Calculated properties

HSE06+D4 gives the (11-20) surface of CuInPI (R3m) (18.6 Å film) an electron affinity of 3.68 eV.
r2SCAN gives the (010) surface plane of orthorhombic InSn (Cmme, #67) (film 9.3 angstroms in thickness) a work function of 4.10 eV.